Calculated properties

| Crystal | Symmetry | System | Method | Result |
|---|---|---|---|---|
| Nd2BiN(001) | #129 | Nd termination above Bi | r2SCAN+rVV10 | surface energy 0.48 J/m² |
| orthorhombic BaPuO3(010) | - | BaO termination above O, from the bulk band edges | DFT (r2SCAN) | electron affinity 1.28 eV |
| yavapaiite-type BaGe(PO4)2 | - | Cl-for-O substitution (Cl_O), Wyckoff position 4i (0.32, 0, 0.88), at the chemical potential limit that most favours the defect | r2SCAN with HSE06 band edges | formation energy with Fermi level in mid gap 1.54 eV |
| Mg5CdS6(111) | #12 | Mg2S2 termination above MgCdS2 | DFT (r2SCAN) | surface energy 0.72 J/m² |
| chalcopyrite InGaP2 | I-42d | (101) surface, ending in half a plane of P over In, from the bulk band edges | DFT (r2SCAN) | electron affinity 3.48 eV |
| SrCu2S2(210) | #62 | Cu termination above Cu and Sr | DFT (r2SCAN) | surface energy 0.62 J/m² |
| Y2O2(SO4) | #15 | (001) slab, Y termination above O | DFT (r2SCAN) | outer atoms move out from slab middle (Y) -0.30 Å |
| Y5Ge4(100) | #64 | Ge termination above 2 Y | DFT (r2SCAN) | surface energy 1.10 J/m² |